First-principles data

fluorinated (1̄11) facet of m-HfO₂ (θ_F = 18.3 nm⁻²), Cl atom (bonded to Al, and to Hf of the surface) of intact adsorbed AlMe2Cl, surface coverage 0.76 nm⁻²
functional: PBEsol ΔSCF on r²SCAN+rVV10 geometries
remark: not checked against measurements; the surface is metastable, as it has a lower form; a bond of the surface opens
ΔEB(Cl 2p3/2) relative to gaseous Me2AlCl, Cl bonded to Al: -0.16 eV

(101) surface of α-cristobalite SiO₂ with NH₂ at a coverage of 4.9 nm⁻², Cl atom (no bond to the surface; accepting 3 H bonds from N) of reacted HCl (split into Cl (with no bond to the surface) and H (on N)), surface coverage 0.61 nm⁻²
functional: r²SCAN ΔSCF on r²SCAN+rVV10 geometries
remark: not checked against measurements; one of several forms of this termination; the surface is metastable, as it has a lower form; other products may be lower
chemical shift ΔEb of the chlorine 2p3/2 binding energy relative to chlorine bonded to hydrogen in HCl vapour: -6.05 eV
initial-state contribution to the Cl 2p3/2 core-level shift relative to Cl bonded to H in gas-phase HCl: -4.07 eV
screening contribution to the Cl 2p3/2 binding energy shift with respect to Cl bound to H in gaseous HCl: -1.98 eV